Calculated properties

Crystal, Symmetry, System, Theory, Remark, Result
GaInN5Sc3, Imm2, -, DFT-PBEsol, -, calculated band gap 1.12 eV
IrPt2Zn, P4/mmm, -, DFT-HSE06, -, lowest optical phonon at the zone centre (negative if imaginary) 105.5 cm⁻¹
AgAu, Pmma, -, DFT-r2SCAN, without LO-TO splitting, highest zone-center phonon 154 cm-1
Co3IrSb4Se3Te, R3, -, DFT-PBEsol, -, transverse speed of sound in a polycrystal 3.024 km/s; elastic Debye temperature 376.9 K
BiMgO3, R-3, -, DFT-r2SCAN, -, lowest optical phonon at the zone centre (negative if imaginary) 96.51 cm⁻¹
CaIrO3-type magnesium metagermanate, -, "+2.25% uniaxial strain along [010], other dimensions held", DFT-PBEsol, -, "energy relative to the unstrained cell 4.673 meV/atom; uniaxial stress, positive in tension 7.148 GPa"
Al2AsP, P-4m2, -, PBEsol+D3(BJ), -, highest zone-centre vibration of the computed cell 428.2 cm⁻¹
CuInZn, F-43m, on the lattice of PtZnIn, DFT-PBEsol, without LO-TO splitting, highest zone-center phonon 153 cm-1